LaMg4Cu (space group P-62m) by DFT-r2SCAN => volume per atom 23.3 Å³ per atom
Rb16Fe15TiF48 (space group I4/mmm, tetragonal) by r2SCAN+U => E_f -2.81 eV/atom
Ba4Pt(1 0 2) (space group P2/m, monoclinic) by r2SCAN+rVV10 => surface formation energy 0.35 J/m^2
La3Ge5 (space group Fdd2, orthorhombic) by DFT-r2SCAN => ρ 6.45 g/cm3, signed distance to the hull of all other phases (positive above) -18 meV/atom, cohesion energy 4.75 eV/atom, density of states at the Fermi energy 0.50 per eV per atom
Sc3Hf5N8 (space group R-3m, rhombohedral), isolated Sb solute atom by DFT-r2SCAN => E_sol(Sb) 5.36 eV, heat of solution of antimony at its solubility limit 5.36 eV, Sb impurity relaxation volume Ω_rel 6.2 Å^3
Cu2ZnSiTe2Se2(1 1 0) (space group C2, monoclinic) by r2SCAN+rVV10 => surface formation energy 0.51 J/m^2
TiSi2-type titanium digermanide(1 1 1), slab: large by the study of adsorption in BEEF-vdW (on RPBE's structures) => standard deviation of the oxygen adsorption energy over the BEEF-vdW ensemble 0.60 eV
ordered Cd0.5Zn0.5PbSb2 (space group I-4, tetragonal) by r2SCAN+rVV10 => volume per atom 34.2 Å³ per atom
Sc3Si2 (space group P4/mbm, tetragonal) by r2SCAN+rVV10 => volume per atom 19.3 Å³ per atom
sodium metagallate (NaGaO2) (space group Pna2_1, orthorhombic) by r2SCAN, without spin-orbit coupling, over all directions => electron effective mass 0.38 m_e
LiCaN (space group Pnma, orthorhombic) by r2SCAN+rVV10 => Wulff shape elongation 1.087, flatness of the minimum-surface-energy crystal shape 1.04, percentage area of the main crystallographic form in the equilibrium habit 51 %, mean specific surface energy of the Wulff polyhedron 0.95 J/m^2, E_form (5 nm NP) -0.698 eV/atom, equilibrium crystal shape (ECS) sphericity Ψ 0.88
KCu4As2 (space group R-3m, rhombohedral) by DFT-r2SCAN => total magnetic moment per atom 0.00 Bohr magnetons per atom
BiInS(0 0 1) (space group Pnma, orthorhombic) by r2SCAN+rVV10 => semilocal electron affinity χ = E_vac − EC 4.52 eV, IE (semilocal DFT) 5.36 eV
YCo3Ga2 (space group P6/mmm), (10-10) surface by DFT-r2SCAN => surface formation energy 1.67 J/m^2
ordered ZnSn0.125Ge0.875TeO6 (space group P312, trigonal) by r2SCANh => E_f -1.43 eV/atom
YCoNi (space group Imma), (103) surface by DFT-r2SCAN => work function 3.32 eV
Ba3In4O9 (space group R32, rhombohedral) by DFT-r2SCAN => Wulff shape elongation 1.16, flatness of the minimum-surface-energy crystal shape 1, percentage area of the main crystallographic form in the equilibrium habit 57 %, mean specific surface energy of the Wulff polyhedron 0.90 J/m^2, E_form (5 nm NP) -2.123 eV/atom, equilibrium crystal shape (ECS) sphericity Ψ 0.919
Dy4SnTe3 (space group I4/mmm), (100) surface by DFT-r2SCAN (remark: on (100), next to Dy) => dissociative chemisorption energy of NH3 with fragments on neighbouring sites at the r²SCAN level -0.55 eV
In2GeTe (space group I-42d, tetragonal) by r2SCANh => computed Eg 0.60 eV
alpha-pearl ash by DFT-r2SCAN => ρ 2.35 g/cm3, signed distance to the hull of all other phases (positive above) 15 meV/atom, cohesion energy 4.87 eV/atom; vs measured: K2CO3 (P21/c): density = 2.43 g/cm³ (298 K)
Cu2ZnSnTe2S2 (space group C2, monoclinic) by DFT-HSE06 => computed Eg^dir 0.84 eV, computed Eg (with SOC) 0.73 eV
La3AuN (space group Pnma) by DFT-r2SCAN (remark: another defect is cheaper) => energy cost of the most favourable interchange of two atoms of different species 3.48 eV
Mo2Te3Se (space group P21/m) by r2SCAN+rVV10 => total magnetic moment per atom 0.00 Bohr magnetons per atom
KHgSb (space group P6_3/mmc, hexagonal) by DFT-r2SCAN => total magnetic moment per atom 0.00 Bohr magnetons per atom